DFT results

Formula	Symmetry	System	Theory	Remark	Result
the reaction HI* → H* + I* on Cu(111)	-	-	harmonic transition-state theory on RPBE//rev-vdW-DF2	the path may rise further; only an estimate, as no saddle converged	log10 of the site-normalized backward rate constant in s⁻¹ at unit coverages, 300 °C 1.3; log10 of the reactive sticking coefficient at 300 °C -3.3
*CH3C(O)CHCHCHC + *O → *CH2C(O)CHCHCHC + *OH on Rh(211)	-	-	RPBE//rev-vdW-DF2	the barrier may be too low, as DFT didn't follow the whole path	activation energy relative to the separately adsorbed reactants 1.60 eV
a free-standing (001) film of 6 cation layers cut from polar orthorhombic (Pca21) Hf0.5Zr0.5O2	-	polar axis c, Hf and Zr in alternate planes, at -3% biaxial strain, bare, faces named by its polarization as cut	r²SCAN+rVV10	not checked against measurements	energy of the bulk counterpart under the same strain above the strain-free bulk P21/c phase 136.7 meV per cation
SiO2/GaN system (polar GaN orientations)	-	Si atom (bonded to 3 O at 1.55 to 1.64 Å and 1 N at 1.78 Å; 1.1 Å into the amorphous SiO2 from the interface at the N face (000-1) of GaN) in a stack	DFT-HSE06	one small model of the interface	IAO atomic charge of silicon in the electronic ground state 1.72 e
amorphous InGaZnO4 of low density (5.24 g/cm³)	-	O atom (bonded to 2 In, 1 Ga and 1 Zn; 3.35 Å from the defect) at an O vacancy holding two H (charge +2; as one H on metal and a hydroxyl; the missing O was bonded to 2 Ga and 2 Zn; nearest metals Ga at 1.8 Å, Ga at 1.9 Å, Zn at 2.6 Å, Zn at 3.4 Å and Zn at 3.6 Å)	LAK on r²SCAN geometries	such values missed their lab check; a learned potential made the glass; includes a lasting rearrangement of the glass	¹⁷O quadrupolar coupling constant C_Q 4.11 MHz
V_O in amorphous In-Ga-Zn-O (In:Ga:Zn = 1:4:1 at. ratio)	-	sample mean	HSE06 + transition-state theory with r²SCAN prefactors	a learned potential made the glass; not checked against measurements	activation energy E_a for diffusion of the defect with charge +2 between 100 and 400 °C 1.49 eV
cleavage of iodine from surface-bound SiH2I, with SiH2 and I both staying adsorbed, on NbSi2(10-12) terminated by silicon	-	-	optB88-vdW//rev-vdW-DF2	the same calculation in rev-vdW-DF2 missed its lab check; a bond is so stretched that an adsorbate may be little more than its pieces; the saddle has no imaginary mode on a rigid slab	transition-state energy relative to the adsorbed reactant 0.00 eV
TiSi2	Fddd	Ti-Si divacancy, with a the shortest axis and c the longest	DFT-r2SCAN	not checked against measurements; a lower path may exist	ΔV_m (b axis) -3.1 Å3; harmonic transition state theory (hTST) attempt frequency for jumps along b 110 THz; absolute value of the imaginary vibrational frequency of the transition state for the hop along b 3.1 THz
NbIr3	Pm-3m	r2SCAN structure	LAK	-	⟨v_F⟩ 8.07 ×10⁵ m/s
dissociation of adsorbed Al(Me-amd)(C2H5)2 into adsorbed Al(C2H5)2 and adsorbed Me-amd on the Al/Sc-terminated (111) surface of Al3Sc	-	Me-amd: N,N'-dimethylacetamidinate	rev-vdW-DF2	this method puts whole depositions too far uphill	ΔE_r (each adsorbed species calculated separately) -0.28 eV
gas-phase reaction CH3C(O)OH + SiCl(OSiH3)3 → HCl + Si(OSiH3)3(OC(O)(CH3))	-	second reactant: a molecular model of a chloride; surface modeled: silica	PW6B95-D3(BJ)//ωB97X-D3(BJ)	not checked against measurements	reaction enthalpy ΔH_r (298 K) -16.5 kJ/mol
gas-phase dissociative electron attachment e⁻ + InMeBr → InMe + Br⁻	-	-	ωB97M-V//ωB97X-D3(BJ)	not checked against measurements	0 K thermochemical threshold energy -1.04 eV